First-principles data

With rev-vdW-DF2, we obtain for the reaction TiBr4* → TiBr3* + Br* on Si-terminated C54-TiSi2(111) precovered with 8.8 CH3 per nm² (1.36 nm² cell) (remark: the surface itself rearranges; the layer rearranges into a higher form than its reference, and a lower one may exist; may include a further rebuilding of the surface) a length of the breaking Ti-Br bond in the transition state of 3.31 Å, an imaginary frequency of the transition state (magnitude, rigid slab) of 17 cm-1, a Q_ads^TS (Bader, net) of -0.47 e and a ZPE(TS) − ZPE(reactant state) of -0.01 eV.